DFT results

r2SCAN gives Fe8N7 (R3m, #160) an energy of formation of -0.1 eV/atom.
r²SCAN+U predicts that BaUTiO6 (P21/c) has an energy of formation of -3.4 eV/atom.
r²SCAN+U predicts that Mn2FeTiO6 (P1) has an energy of formation of -2.3 eV/atom.
r2SCAN predicts that Na6Pt3H10 (Fmmm, #69) has an energy of formation of -0.4 eV/atom.
r2SCAN gives Co8Ge (I4/mmm) an energy of formation of 0.0 eV/atom.
r2SCAN gives SrCo12B6 (R-3m) an energy of formation of -0.2 eV/atom.
r2SCAN gives LiScPtSn (F-43m, #216) an energy of formation of -1.0 eV/atom.
PBE predicts that potassium bismuth sulfide (KBiS2) (Fd-3m, #227) has an energy of formation of -0.8 eV/atom.
PBE predicts that HfAuIn (F-43m) has an energy of formation of -0.4 eV/atom.
r2SCAN predicts that Tl2AgFeF6 (Fm-3m, #225) has an energy of formation of -2.1 eV/atom.
r2SCAN predicts that V2FePt3 (P4/nmm) has an energy of formation of -0.6 eV/atom.
r2SCAN predicts that Co3RuS8 (R-3, #148) has an energy of formation of -0.5 eV/atom.
HSE06 predicts that Ruddlesden–Popper Cs2PbI2Cl2 has an energy of formation of -1.6 eV/atom.
r2SCAN predicts that Sc2Pt2Sn (P3m1, #156) has an energy of formation of -1.2 eV/atom.
r2SCAN gives CeRu4Sb12 (Im-3) an energy of formation of -0.4 eV/atom.
PBE gives Cs5Au2Bi (C2/m) an energy of formation of -0.3 eV/atom.
PBE gives Mn2Hf3Ta2O13 (P1, #1) an energy of formation of -2.8 eV/atom.
r²SCAN+D4 predicts that PI4Cl3 (P-1) has an energy of formation of -0.4 eV/atom.
r2SCAN predicts that Mg(IO3)(IO4) (Pmn21, #31) has an energy of formation of -0.7 eV/atom.
r2SCAN predicts that LiBC4N4 (P-43m) has an energy of formation of 0.0 eV/atom.
PBE gives KTbTe4 (P4/nbm, #125) an energy of formation of -0.9 eV/atom.
r2SCAN gives YNiGe (Pnma, #62) an energy of formation of -0.8 eV/atom.
r2SCAN gives Na2CrMnAs2 (Pccm) an energy of formation of -0.5 eV/atom.
r²SCAN+rVV10 gives FePSe3 (R-3, #148) an energy of formation of -0.3 eV/atom.
r²SCAN+U+rVV10 predicts that KCrPO4 (Fdd2, #43) has an energy of formation of -2.3 eV/atom.
r²SCAN+U predicts that FeSbO3F (Amm2, #38) has an energy of formation of -1.8 eV/atom.
r²SCAN+rVV10 predicts that CuFeSeI (P3m1) has an energy of formation of -0.2 eV/atom.
r2SCAN predicts that Cr3GaC (Pm-3m, #221) (non-spin-polarized) has an energy of formation of 0.2 eV/atom.
Experimentally, CsSH (Pm-3m) has a formation enthalpy of -263.2 kJ/mol. r2SCAN predicts that cesium hydrosulfide (CsSH) (Pnma, #62) has an energy of formation of -0.9 eV/atom.
r2SCAN predicts that Ba2AlWO6 (Fm-3m, #225) has an energy of formation of -2.9 eV/atom.
r2SCAN gives KTlF4 (I41/amd, #141) an energy of formation of -2.4 eV/atom.
PBE gives Ca5Cu2Cd (I4/mcm, #140) an energy of formation of -0.2 eV/atom.